First-principles data

DFT-r2SCAN gives AuAgPdLa in R3m an unscreened Drude plasma frequency ħω_p of 4.20 eV, an unscreened plasma energy (minimum over polarisation directions) of 2.89 eV, a lowest-energy plasmon of 10.08 eV, a localised surface plasmon Q factor (−ε1/ε2) for 633 nm light of 0.25, a solar absorptance of an opaque sample of 42 % and a luminous transmittance T_lum for a 10 nm thin film of 37 %.